Calculated properties

Formula, Case, Theory, Remark, 0 K thermochemical threshold energy [eV]
gas-phase ion-pair formation e⁻ + SiMe3(CF3) → SiMe2(CF3)⁺ + CH3⁻ + e⁻, -, CCSD(T)//ωB97X-D3(BJ), not checked against measurements, 11.27
the gas-phase dissociative ionization e⁻ + LaH(tBu)2 → LaH(tBu)⁺ (rearranged) + tBu + 2 e⁻, -, r²SCAN-D4//ωB97X-D3(BJ), not checked against measurements, 7.03
the gas-phase dissociative ionization e⁻ + Ge(iPr)Cl3 → Ge(iPr)Cl2⁺ + Cl + 2 e⁻, -, CCSD(T)//ωB97X-D3(BJ), not checked against measurements, 11.50
the gas-phase dissociative ionization e⁻ + As(NMe2)3 → As(NMe2)2⁺ + NMe2 + 2 e⁻, -, CCSD(T)//ωB97X-D3(BJ), not checked against measurements, 8.31
gas-phase ion-pair formation e⁻ + FeCp(SiH3)(CO)2 → Fe(SiH3)(CO)2⁺ (rearranged) + Cp⁻ + e⁻, -, r²SCAN-D4//ωB97X-D3(BJ), not checked against measurements; the double hybrid and the other functionals disagree, 10.26
gas-phase dissociative electron attachment e⁻ + BMe2(CH2SiMe3) → BMe2⁻ + CH2SiMe3, -, ωB97M-V//ωB97X-D3(BJ), not checked against measurements, 4.52
gas-phase ion-pair formation e⁻ + InMe2(iPr-amd) → InMe2⁺ + iPr-amd⁻ + e⁻, "iPr-amd: N,N'-diisopropylacetamidinato", B2GP-PLYP-D3(BJ)//ωB97X-D3(BJ), not checked against measurements, 7.73
the gas-phase dissociative ionization e⁻ + BMe2(NMe2) → BMe2 + NMe2⁺ (rearranged) + 2 e⁻, -, CCSD(T)//ωB97X-D3(BJ), not checked against measurements, 11.07